First-principles data

Compound & Case & Functional & H displacement from the ideal lattice site [angstrom] \\
\hline
gallium antimonide (GaSb) & hydrogen atom occupying an antimony lattice site (H$_{Sb}$), charge state 0, optimized geometry with off-center H, similar to an interstitial-vacancy complex & DFT-r2SCAN & 1.14 \\